compound	symmetry	functional	result
Ba2IBrF2	P4mm	r²SCAN+rVV10	calculated minimum vertical gap between the valence and conduction bands 4.80 eV; calculated band gap with SOC 4.50 eV
Co2 F8 Ni1 Sr1	P2/m, No. 10	HSE06	calculated minimum vertical gap between the valence and conduction bands 5.16 eV
C$_{22}$H$_{18}$N$_{4}$O$_{4}$	P$\bar{1}$, No. 2	HSE06	calculated minimum vertical gap between the valence and conduction bands 2.43 eV; calculated band gap with SOC 2.33 eV
Ba2AcPaAs4	P2/m	HSE06	calculated minimum vertical gap between the valence and conduction bands 0.66 eV; calculated band gap with SOC 0.46 eV; calculated lowest direct bandgap including spin-orbit interaction 0.52 eV
Ca3 F2 Pb1	Cmcm, No. 63	HSE06	calculated minimum vertical gap between the valence and conduction bands 1.27 eV; calculated band gap with SOC 0.97 eV; calculated lowest direct bandgap including spin-orbit interaction 0.97 eV
C$_{16}$H$_{14}$CdN$_{2}$O$_{6}$	C2/c, No. 15	r²SCAN+rVV10	calculated minimum vertical gap between the valence and conduction bands 3.05 eV
Ge4 K4 Li2 O13 Ti1	P4nc, No. 104	HSE06	calculated minimum vertical gap between the valence and conduction bands 5.54 eV; calculated band gap with SOC 5.46 eV
F5 Ga1 Sr1	I4/m, No. 87	r2SCAN	calculated minimum vertical gap between the valence and conduction bands 6.91 eV
Co1 O6 Ra1 Te1	C2, No. 5	HSE06	calculated minimum vertical gap between the valence and conduction bands 3.15 eV; calculated band gap with SOC 3.13 eV
Ga1 Li4 O6 Ta1	C2, No. 5	r2SCAN	calculated minimum vertical gap between the valence and conduction bands 4.82 eV; calculated band gap with SOC 4.67 eV
B6 Ba7 O18 Zr1	R$\bar{3}$, No. 148	r2SCAN	calculated minimum vertical gap between the valence and conduction bands 4.63 eV
Ba2 Bi1 Br1	R$\bar{3}$m, No. 166	HSE06	calculated minimum vertical gap between the valence and conduction bands 1.45 eV; calculated band gap with SOC 0.80 eV; calculated lowest direct bandgap including spin-orbit interaction 1.10 eV